According to HSE06 on r2SCAN geometries, an O atom (bonded to 1 In and 2 Ga; 3.24 Å from the defect) at an O vacancy (charge 0; the missing O was bonded to 1 In and 2 Ga; nearest metals Ga at 1.7 Å, In at 1.8 Å, Ga at 2.4 Å, Ga at 3.4 Å and Ga at 3.4 Å) in amorphous In-Ga oxide (In:Ga = 1:2) (remark: such values missed their lab check; a learned potential made the glass; it may ionize in a larger cell) has a C_Q(¹⁷O) of 4.36 MHz.

At the r²SCAN level, Cl substituting for Co at the coincidence interface of Si-terminated CoSi2(111) with bcc Ta(110) (on the Co site 0.3 Å from the interface, 1 solute atom per 1.22 nm², 5:8 surface cell match, 24.7° rotation, Ta strained by 0.5% and -1.5%) (remark: not checked against measurements; an idealized interface, with no sites tried inside the Ta; the solute relaxes over 1 Å off that site) shows an E_seg vs. substitutional solute in bulk CoSi₂ (E_seg < 0: segregation favored) of 0.36 eV.

At the HSE06 on r2SCAN geometries level, an additional Ti atom in carbon-doped oxide (SiCOH) with one methyl per Si atom (charge q = +2, E_F − E_VBM = E_g/2, mean of the per-cell minimum-energy sites) (remark: not checked against measurements; the glass is a bond-switching model) shows a solution energy relative to an isolated Ti atom of -2.56 eV.

According to r2SCAN + T-matrix and Boltzmann transport, tantalum at the indium position (TaIn) in GaInZnO₄ (R3m) (ordered model, q = +2, n_def = 1×10²⁰ cm⁻³, without phonon-carrier scattering) (remark: this method missed its lab check on dopants that give free carriers; the defect's scattering is probably a little low; the real, disordered material conducts heat much less well) has a mean defect-induced phonon scattering rate at 2 THz of 39 ns⁻¹.